Computed values

* Mg4 N8 Si2 Sn1 Zr1 (space group No. 1): DFT-PBE (remark: doubtful: it includes the strain energy of another functional's geometry) formation energy per atom -0.93 eV atom⁻¹
* ZnRuP2 (space group R3m), +2.4% biaxial strain in the (0001) plane: DFT-PBEsol a 3.811 angstrom, c-axis length 17.94 angstrom, density ρ 5.042 g/cm³, nearest-neighbor distance averaged over all atoms 2.266 angstrom, shortest Zn nearest-neighbour distance 2.334 angstrom, longest Zn–X distance (X = first-shell neighbor) 2.414 angstrom
* Mg1 O3 Zn2 (space group No. 8), ε = +2% along [010], all other strain components zero: DFT-PBE directionally averaged hole effective mass (harmonic mean) 0.686 m0, ΔE vs. the undeformed cell 2.649 meV/atom, uniaxial stress (tension positive) 3.694 GPa
* Ga4 Sr1 (space group No. 139): DFT (r2SCAN) near-Fermi-level density of states (DOS, window half-width ≈ 0.2 eV) 0.186 states/eV per atom